HfZrO4 (space group Pc), Cr on Hf's site, polar orthorhombic phase, Hf and Zr in alternate (001) planes, charge 0, spin 1, about C1 symmetry, nucleus: Zr with 7 O at 2.04 to 2.33 Å, 3.34 Å from the atom with the most spin | PBEsol on HSE06 geometries (remark: hardly checked against measurements for such a metal; the isotropic part lacks core polarization) | b(⁹¹Zr) (axial hf coupling, A∥ = a + 2b) -0.60 MHz
monoclinic zirconia, Ta on the Zr site neighboring a missing O atom (TaZr–VO), charge 0, spin 1/2, on the O site with 4 Zr at a mean 2.21 Å, about C1 symmetry, nucleus: Zr with 7 O at 2.05 to 2.27 Å, 3.42 Å from the atom with the most spin | DD-PBE0 on HSE06 geometries (remark: hardly checked against measurements for such a metal; the isotropic part lacks core polarization) | b(⁹¹Zr) (axial hf coupling, A∥ = a + 2b) 0.40 MHz
monoclinic hafnium oxide (space group #14), C on the O site neighboring Zr on the Hf site (CO–ZrHf), charge +3, spin 1/2, on the O site with 3 Hf at a mean 2.08 Å, about C1 symmetry, nucleus: Zr with 6 O at 2.01 to 2.22 Å and 1 C at 2.63 Å, part of the defect, 2.63 Å from the atom with the most spin | PBEsol on HSE06 geometries (remark: the isotropic part lacks core polarization) | b(⁹¹Zr) (axial hf coupling, A∥ = a + 2b) -0.88 MHz
α-alumina, La on the Al site neighboring Zr on the Al site (LaAl–ZrAl), charge 0, spin 1/2, about C3 symmetry, nucleus: Zr with 6 O at 2.08 to 2.13 Å, part of the defect and with the most spin | DD-PBE0 on HSE06 geometries (remark: hardly checked against measurements for such a metal; the orbital term is left out, and may be large; the isotropic part lacks core polarization) | b(⁹¹Zr) (axial hf coupling, A∥ = a + 2b) -17.2 MHz
α-quartz SiO2 (space group P3221), As on Si's site next to Zr on Si's site, charge 0, spin 1/2, about C1 symmetry, nucleus: Zr with 5 O at 1.92 to 2.84 Å, part of the defect, 3.25 Å from the atom with the most spin | HSE06 (remark: this charge is never the stable one; the isotropic part lacks core polarization) | b(⁹¹Zr) (axial hf coupling, A∥ = a + 2b) -0.21 MHz